BaPbMgN6Ge6O6 (R3) was studied in hybrid DFT (HSE06), where its crystal density equals 4.816 g/cc, its average nearest-neighbor distance equals 1.837 Å, its lattice parameter a equals 8.390 Å, its c lattice constant equals 16.71 Å, its average nearest-neighbor distance around Ba (CN = 6) equals 2.849 Å and its average nearest-neighbor distance around Pb (CN = 6) equals 2.735 Å.
Within DFT (r2SCAN), ordered Ba0.75Sr0.25MgAg (Amm2) is found to have a crystal density of 4.612 g/cc, an average nearest-neighbor distance of 3.094 Å, a lattice parameter a of 6.662 Å, a length of lattice vector b of 6.639 Å, a c lattice constant of 16.74 Å and an average nearest-neighbor distance around Ba (CN = 9) of 3.645 Å.
ordered Al0.1In0.3Ga0.6P (P1) was studied in hybrid DFT (HSE06), where its crystal density equals 4.173 g/cc, its average nearest-neighbor distance equals 2.389 Å, its lattice parameter a equals 6.841 Å, its length of lattice vector b equals 6.844 Å, its c lattice constant equals 10.48 Å and its average nearest-neighbor distance around In (CN = 4) equals 2.525 Å.
Ba12AlZn2 (I4/m) was studied in DFT (r2SCAN), where its crystal density equals 3.873 g/cc, its average nearest-neighbor distance equals 3.512 Å, its lattice parameter a equals 11.02 Å, its c lattice constant equals 12.74 Å, its average nearest-neighbor distance around Al (CN = 8) equals 3.519 Å and its average nearest-neighbor distance around Zn (CN = 8) equals 3.511 Å.
Within DFT (r2SCAN), Ni2CoCu5Al8 (Amm2) is found to have a crystal density of 5.976 g/cc, an average nearest-neighbor distance of 2.493 Å, a lattice parameter a of 5.864 Å, a length of lattice vector b of 5.818 Å, a c lattice constant of 11.57 Å and an average nearest-neighbor distance around Cu (CN = 8) of 2.538 Å.
Np2TaRh9 (P-3m1) was studied in DFT-PBEsol, where its crystal density equals 14.54 g/cc, its average nearest-neighbor distance equals 2.753 Å, its lattice parameter a equals 5.536 Å, its c lattice constant equals 6.805 Å, its average nearest-neighbor distance around Np (CN = 12) equals 2.778 Å and its average nearest-neighbor distance around Ta (CN = 12) equals 2.759 Å.
CaCu2SiSe4 (I222) was studied in DFT-PBEsol, where its crystal density equals 5.036 g/cc, its average nearest-neighbor distance equals 2.404 Å, its lattice parameter a equals 6.523 Å, its length of lattice vector b equals 6.712 Å, its c lattice constant equals 7.700 Å and its average nearest-neighbor distance around Cu (CN = 2) equals 2.353 Å.
CuAg2Sn3Sb3 (R3) was studied in r²SCAN+rVV10, where its crystal density equals 7.764 g/cc, its average nearest-neighbor distance equals 2.703 Å, its lattice parameter a equals 7.139 Å, its c lattice constant equals 14.55 Å, its average nearest-neighbor distance around Cu (CN = 6) equals 2.671 Å and its average nearest-neighbor distance around Ag (CN = 6) equals 2.861 Å.